formula & space group & case & method & remark & result \\
\hline
cubic AlSb & F$\bar{4}$3m & Al primary knock-on atom (PKA), PKA bonded to 4 Sb, 144-atom supercell, T = 0 K, recoil about 3° off [100] and 53° from the direction to a bonded neighbor, impact parameter 2.0 Å with the Sb atom 4.7 Å ahead & PBEsol molecular dynamics & not checked against measurements & displacement threshold energy E$_{d}$ for creating a stable defect of any kind 12.5 eV \\
cubic SiGe & F$\bar{4}$3m & Si primary knock-on atom (PKA), [-1 0.15 0.55] recoil in a 144-atom cell at 0 K, 4-fold Ge coordination, launched 46° from the vector to a bonded neighbour, initial line of flight passing 1.1 Å from the Ge atom 4.5 Å ahead & r2SCAN molecular dynamics & not checked against measurements; may depend on the cell's size, as an interstitial ended nearer an image of its vacancy; the damage lies in a narrow window, as a stronger kick left none & displacement threshold energy E$_{d}$ for creating a stable defect of any kind 28.4 eV; threshold displacement energy for Frenkel pair formation (not necessarily involving the struck atom) 59.0 eV \\
cubic AlAs & F$\bar{4}$3m & As primary knock-on atom (PKA), T = 0 K, N = 144 atoms, CN = 4 (Al), PKA direction [0.75 0.4 1], 54° off the PKA→Al bond vector, impact parameter b = 1.4 Å to As 3.8 Å ahead & r2SCAN molecular dynamics & not checked against measurements & displacement threshold energy E$_{d}$ for creating a stable defect of any kind 16.4 eV; threshold displacement energy for Frenkel pair formation (not necessarily involving the struck atom) 16.4 eV \\